First-principles data

In5Ga2Sb7 (I-4m2), S substituting for Sb (site 3 of 4), 1 in 14 by DFT-r2SCAN -> cell parameter a 4.537 angstrom, c lattice constant 44.91 angstrom, doped-site bond distance d_avg, averaged over the 4 nearest neighbours 2.686 angstrom, per-atom volume change ΔV/V_0 -1.022 %